| Formula | Symmetry | Theory | Result |
|---|---|---|---|
| Ba₄SrAu₂ | Ima2 | DFT-r2SCAN | mean Bader basin volume (Ba) 45.8 Å³; mean Bader basin volume (Sr) 54.5 Å³; mean Bader basin volume (Au) 51.6 Å³ |
| BaAu₅ | R32 | DFT-r2SCAN | mean Bader basin volume (Ba) 23.4 Å³; mean Bader basin volume (Au) 23.3 Å³ |
| Sr₃Ga₂Ge₃ | Cmcm | DFT-r2SCAN | mean Bader basin volume (Sr) 20.8 Å³; mean Bader basin volume (Ga) 21.9 Å³; mean Bader basin volume (Ge) 32.3 Å³ |
| Hf₄InSnC₂ | P6̄m2 | DFT-r2SCAN | mean Bader basin volume (Hf) 14.0 Å³; mean Bader basin volume (In) 27.7 Å³; mean Bader basin volume (Sn) 27.5 Å³; mean Bader basin volume (C) 14.2 Å³ |